First-principles data

SCAN+rVV10 run on Ti3AuAl2 (Cmmm), (100) surface, 7.8 Å film finished: density of states within about 0.2 eV of the Fermi level = 0.997 states/eV per atom
HSE run on In4HgTe3 (P2/c), (010) surface, 8.7 Å film finished: density of states within about 0.2 eV of the Fermi level = 0.281 states/eV per atom
HSE run on LaRhGa (P-62m), (10-10) surface, 12.3 Å film finished: density of states within about 0.2 eV of the Fermi level = 0.618 states/eV per atom
GGA-PBEsol run on (010)-oriented HfPtSi2 surface (Pmn21), film thickness 11.4 Å (remark: doubtful) finished: density of states within about 0.2 eV of the Fermi level = 0.369 states/eV per atom
HSEsol run on Pt4Ni5, (100)-oriented slab, roughly 8 Å in thickness, a {110} face of the cubic parent, outermost nickel substituted with cobalt (remark: doubtful: the cells may be in different spin or electronic states, so their differences needn't come from the stated change) finished: density of states within about 0.2 eV of the Fermi level = 0.284 states/eV per atom, spin polarisation near the Fermi level = -14.85 %, largest spin moment on one atom = 2.328 μB
HSE run on (11-20)-oriented TiTaCN surface (R3m), film thickness 4.6 Å finished: density of states within about 0.2 eV of the Fermi level = 0.258 states/eV per atom
r2SCAN+rVV10 run on (110)-oriented SnTe3 surface (P4/mmm), film thickness 15.7 Å (remark: doubtful) finished: density of states within about 0.2 eV of the Fermi level = 0.347 states/eV per atom
vdW-DF-C09 run on Zr2TaSi2 (P4/mbm) finished: density of states within about 0.2 eV of the Fermi level = 0.414 states/eV per atom
HSE run on ruthenium monoboride (RuB), (10-10)-oriented slab, film thickness ~12 Å finished: density of states within about 0.2 eV of the Fermi level = 0.280 states/eV per atom
r²SCAN run on (001)-oriented WPt8 surface (I4/mmm), film thickness 3.9 Å finished: density of states within about 0.2 eV of the Fermi level = 0.829 states/eV per atom
r²SCAN run on (001)-oriented V4AgTe8 surface (F-43m), film thickness 16.3 Å finished: density of states within about 0.2 eV of the Fermi level = 0.444 states/eV per atom, spin polarisation near the Fermi level = 13.57 %, largest spin moment on one atom = 2.029 μB
GGA-PBEsol run on (010)-oriented CaMg2Rh surface (Pnma), film thickness 3.9 Å finished: density of states within about 0.2 eV of the Fermi level = 0.452 states/eV per atom
DFT-LDA run on PdFeOTe (P4/nmm) finished: density of states within about 0.2 eV of the Fermi level = 0.806 states/eV per atom, spin polarisation near the Fermi level = -37.96 %, largest spin moment on one atom = 2.615 μB
HSE run on (100)-oriented Ti5In2Bi surface (I4/mmm), film thickness 6.3 Å finished: density of states within about 0.2 eV of the Fermi level = 0.780 states/eV per atom
GGA-PBEsol run on (110)-oriented TiAuZn2 surface (F-43m), film thickness 6.6 Å finished: density of states within about 0.2 eV of the Fermi level = 0.756 states/eV per atom
GGA-PBEsol run on (001)-oriented Ni2Al5 surface (C2/c), film thickness 6.6 Å finished: density of states within about 0.2 eV of the Fermi level = 0.429 states/eV per atom
HSE run on WCo (R-3m) finished: density of states within about 0.2 eV of the Fermi level = 0.577 states/eV per atom, spin polarisation near the Fermi level = -11.98 %, largest spin moment on one atom = 1.968 μB
r²SCAN run on W3GeSi5 (I4mm) finished: density of states within about 0.2 eV of the Fermi level = 0.079 states/eV per atom
HSE run on Ti6CN3 (P21/m), (100) surface, 8.0 Å film finished: density of states within about 0.2 eV of the Fermi level = 0.324 states/eV per atom
r²SCAN run on aluminium (Al) (R-3m), (10-10) face, film thickness 10.7 Å finished: density of states within about 0.2 eV of the Fermi level = 0.416 states/eV per atom
HSE run on (100)-oriented SrPtGa3 surface (I4mm), film thickness 13.1 Å (remark: doubtful) finished: density of states within about 0.2 eV of the Fermi level = 0.350 states/eV per atom
WC run on (0001)-oriented W3Mo2 surface (R-3m), film thickness 4.5 Å finished: density of states within about 0.2 eV of the Fermi level = 0.884 states/eV per atom
r²SCAN run on (100)-oriented LaPt surface (Cmcm), film thickness 3.9 Å (remark: doubtful: the k-mesh, or the interpolation on it, may be too coarse) finished: density of states within about 0.2 eV of the Fermi level = 0.596 states/eV per atom
GGA-PBEsol run on YInBi2, (110) film, about 9 Å thick, with Sc for the outermost Y (remark: doubtful) finished: density of states within about 0.2 eV of the Fermi level = 0.584 states/eV per atom